Task: estimate the rev-vdW-DF2//r2SCAN+rVV10 result for the reaction [C4H6O2]H* + RuO4 → [C4H6O2]ORuO2(OH)* at a full inhibitor layer of butanoic acid (bound by nPrCOOH → C4H7O2* + ½ H2; 6.3 per nm²) on bare Ru(0001) slab (1.57 nm² of surface per supercell) (remark: not checked against measurements; an unconfirmed saddle).
Answer: saddle-point energy relative to the isolated reactants 0.64 eV

Q: What does r2SCAN+rVV10 give for the reaction MoO2Br2 → MoO2Br* + Br* at a full inhibitor layer of butanethiol (bound by BuSH → C4H9S* + ½ H2; 6.1 per nm²) on bare W(110) slab (1.48 nm² of surface per supercell) (remark: not checked against measurements; the inhibitors move aside, over an unknown barrier; the top may be a constrained point on the way into the layer)?
A: The saddle-point energy relative to the isolated reactants is 1.84 eV and the ΔE‡ shift of the TS level by the inhibitor (inhibited − uninhibited, best site on each) is 7.40 eV.

Task: estimate the r2SCAN+rVV10 result for the reaction [C8H11O2Si]* + Mo(CO)6 → [C8H11O2Si]Mo(CO)5* + CO at a full inhibitor layer of trimethoxy(phenyl)silane (bound by SiPh(OMe)3 + H* → SiC8H11O2* + CH4O; 1.8 per nm²), less one molecule per cell, on amorphous Al₂O₃ with 7.2 OH/nm² (1.11 nm² of surface per supercell) (remark: not checked against measurements; one patch of a glass that a learned potential made; the slab has a lower form).
Answer: saddle-point energy relative to the isolated reactants 0.62 eV, ΔE‡ (from the adsorbed state) 1.41 eV, ΔEr for forming the adsorbed products from the non-interacting reactants 0.05 eV and net reaction energy with reactants and products at infinite separation 0.25 eV

Task: estimate the r2SCAN+rVV10 result for the reaction Ru(tmm)(CO)3 → Ru(tmm)(CO)2* + CO* (Ru(tmm)(CO)3 = tricarbonyl(trimethylenemethane)ruthenium) at a full inhibitor layer of butanal (bound by butanal → C4H7O* + ½ H2; 6.1 per nm²), less one molecule per cell, on bare Co(0001) slab (1.47 nm² of surface per supercell) (remark: not checked against measurements; from a constrained structure, not a true saddle; the inhibitors move aside, over an unknown barrier; the reference layer relaxed to a lower form; the top may be a constrained point on the way into the layer).
Answer: saddle-point energy relative to the isolated reactants 1.84 eV and ΔE‡ shift of the TS level by the inhibitor (inhibited − uninhibited, best site on each) 4.52 eV

Task: estimate the rev-vdW-DF2//r2SCAN+rVV10 result for the reaction O-H* + TiBr4 → O-TiBr3* + HBr at a full inhibitor layer of (dimethylamino)trimethylsilane (bound by SiMe3(NMe2) + H* → SiC3H9* + C2H7N; 2.8 per nm²) on amorphous SiO₂ with 4.1 OH/nm² (1.45 nm² of surface per supercell) (remark: not checked against measurements; one patch of a glass that a learned potential made; the slab has a lower form).
Answer: saddle-point energy relative to the isolated reactants 1.85 eV, ΔE‡ (from the adsorbed state) 2.26 eV, ΔE‡ shift of the TS level by the inhibitor (inhibited − uninhibited, best site on each) 1.95 eV, ΔEr for forming the adsorbed products from the non-interacting reactants 0.83 eV and net reaction energy with reactants and products at infinite separation 1.09 eV

Q: What does rev-vdW-DF2//r2SCAN+rVV10 give for the reaction [C2H3O2]* + HfCp(OMe)3 → OMe* + [C2H3O2]Hf(C5H5)(OMe)2* (HfCp(OMe)3 = (cyclopentadienyl)trimethoxohafnium) at a full inhibitor layer of acetic acid (bound by AcOH → C2H3O2* + ½ H2; 6.7 per nm²) on bare Cu(111) (1.48 nm² cell) (remark: not checked against measurements; a higher saddle may lie on the way; a surface atom is drawn up, over an unknown barrier; from a constrained structure, not a true saddle)?
A: The saddle-point energy relative to the isolated reactants is 1.79 eV and the ΔE‡ (from the adsorbed state) is 2.17 eV.

Q: What does HSE06-D3(BJ)//r2SCAN+rVV10 give for the reaction O-H* + MoO2(acac)2 → O-MoO(OH)(acac)2* (MoO2(acac)2 = bis(acetylacetonato)dioxomolybdenum) on hydroxylated m-ZrO₂(1̄11) surface (4.5 bridging OH/nm²) (1.33 nm² of surface per supercell) (remark: r2SCAN+rVV10 missed its lab check on barriers; crowded by its periodic images)?
A: The saddle-point energy relative to the isolated reactants is -0.63 eV.

Task: estimate the rev-vdW-DF2//r2SCAN+rVV10 result for the reaction Hf(NO3)4 → Hf(NO3)3* + NO3* at a full inhibitor layer of aniline (bound by aniline + OH* → C6H6N* + H2O; 4.2 per nm²), less one molecule per cell, on amorphous HfO₂ with 6.7 OH/nm² (1.19 nm² of surface per supercell) (remark: not checked against measurements; from a constrained structure, not a true saddle; one patch of a glass that a learned potential made).
Answer: saddle-point energy relative to the isolated reactants 0.18 eV, ΔE‡ (from the adsorbed state) 0.79 eV and ΔE‡ shift of the TS level by the inhibitor (inhibited − uninhibited, best site on each) 1.93 eV

Task: estimate the r2SCAN+rVV10 result for the reaction Mo(cht)(CO)3 → C10H7MoO3* + H* (by C-H scission, on the surface's metal atoms; Mo(cht)(CO)3 = tricarbonyl(cycloheptatriene)molybdenum) at a full inhibitor layer of ethanol (bound by EtOH → C2H5O* + ½ H2; 6.7 per nm²), less one molecule per cell, on TiN(100) (clean surface) (1.78 nm² of surface per supercell) (remark: not checked against measurements).
Answer: saddle-point energy relative to the isolated reactants 1.77 eV, ΔE‡ (from the adsorbed state) 2.44 eV and ΔE‡ shift of the TS level by the inhibitor (inhibited − uninhibited, best site on each) 2.48 eV

Task: estimate the RPBE//r2SCAN+rVV10 result for the reaction MoF6 → MoF4* + F* + F* (in which further bonds part too) on bare Ta(110) slab (1.23 nm² of surface per supercell) (remark: r2SCAN+rVV10 missed its lab check on barriers; a higher saddle may lie on the way; a lower path may exist; from a constrained structure, not a true saddle; its electronic state is in doubt; other bonds change too; the path was followed in a higher electronic state).
Answer: saddle-point energy relative to the isolated reactants -2.18 eV

Q: What does r2SCAN+rVV10 give for the reaction O-[C4H12NSi]* + Ru(EtCp)2 → O-Ru(EtCp)* + [C4H12NSi]EtCp (Ru(EtCp)2 = bis(ethylcyclopentadienyl)ruthenium) at a full inhibitor layer of bis(dimethylamino)dimethylsilane (bound by SiMe2(NMe2)2 + H* → SiC4H12N* + C2H7N; 2.0 per nm²) on amorphous MoO₃ slab with a surface OH density of 4.1 per nm², modeling the native oxide on molybdenum (1.46 nm² of surface per supercell) (remark: not checked against measurements; a structure isn't fully relaxed; from a constrained structure, not a true saddle; one patch of a glass that a learned potential made)?
A: The saddle-point energy relative to the isolated reactants is 2.18 eV and the ΔE‡ (from the adsorbed state) is 2.94 eV.

Task: estimate the rev-vdW-DF2//r2SCAN+rVV10 result for the reaction [C6H5N]H* + Ru(EtCp)2 → [C6H5N]Ru(EtCp)* + EtCpH (Ru(EtCp)2 = bis(ethylcyclopentadienyl)ruthenium) at a full inhibitor layer of aniline (bound by aniline + OH* → C6H6N* + H2O; 3.8 per nm²), less one molecule per cell, on disordered RuO₂ on Ru(0001) with an OH density of 3.8 nm⁻² (ruthenium native-oxide model) (1.57 nm² of surface per supercell) (remark: not checked against measurements; its electronic state is in doubt; one patch of a glass that a learned potential made).
Answer: saddle-point energy relative to the isolated reactants 2.26 eV, ΔE‡ (from the adsorbed state) 3.38 eV, ΔEr for forming the adsorbed products from the non-interacting reactants 1.22 eV and net reaction energy with reactants and products at infinite separation 0.95 eV

Task: estimate the optB88-vdW//r2SCAN+rVV10 result for the reaction [C4H9S]* + MoO2Cl2 → Cl* + [C4H9S]MoO2Cl at a full inhibitor layer of butanethiol (bound by BuSH → C4H9S* + ½ H2; 7.0 per nm²), less one molecule per cell, on bare Rh(111) (0.99 nm² cell) (remark: not checked against measurements; from a constrained structure, not a true saddle; its electronic state is in doubt; r2SCAN+rVV10's magnetism here may be an artefact; the reference layer relaxed to a lower form; the top may be a constrained point on the way into the layer).
Answer: saddle-point energy relative to the isolated reactants 1.08 eV

Task: estimate the RPBE//r2SCAN+rVV10 result for the reaction MoO2Cl2 → MoO2Cl* + Cl* on NiSi(010) without adsorbates, in the Pnma convention that takes b as the shortest axis (1.13 nm² of surface per supercell) (remark: r2SCAN+rVV10 missed its lab check on barriers; a higher saddle may lie on the way; its electronic state is in doubt; the path was followed in a higher electronic state; the saddle may be that of another motion; the slab has a lower form).
Answer: saddle-point energy relative to the isolated reactants -0.50 eV

Q: What does HSE06-D3(BJ)//r2SCAN+rVV10 give for the reaction O-H* + Ru(tmm)(CO)3 → O-Ru(CO)3(tmm·H)* (Ru(tmm)(CO)3 = tricarbonyl(trimethylenemethane)ruthenium) at a full inhibitor layer of aniline (bound by aniline + OH* → C6H6N* + H2O; 4.3 per nm²), less one molecule per cell, on amorphous InGaZnO₄ with 6.9 OH/nm² (1.16 nm² of surface per supercell) (remark: not checked against measurements; one patch of a glass that a learned potential made; the slab has a lower form)?
A: The saddle-point energy relative to the isolated reactants is 1.60 eV, the ΔE‡ (from the adsorbed state) is 2.31 eV and the ΔE‡ shift of the TS level by the inhibitor (inhibited − uninhibited, best site on each) is 1.25 eV.

Q: What does optB88-vdW//r2SCAN+rVV10 give for the reaction O-[C3H9Si]* + Ru(EtCp)2 → O-Ru(EtCp)* + [C3H9Si]EtCp (Ru(EtCp)2 = bis(ethylcyclopentadienyl)ruthenium) at a full inhibitor layer of (dimethylamino)trimethylsilane (bound by SiMe3(NMe2) + H* → SiC3H9* + C2H7N; 2.8 per nm²) on wurtzite CoO(0001) with 5.7 bridging OH per nm² (a model of cobalt's native oxide) (1.40 nm² cell) (remark: not checked against measurements; from a constrained structure, not a true saddle; this method nearly closes the oxide's gap)?
A: The saddle-point energy relative to the isolated reactants is 5.51 eV and the ΔE‡ (from the adsorbed state) is 6.32 eV.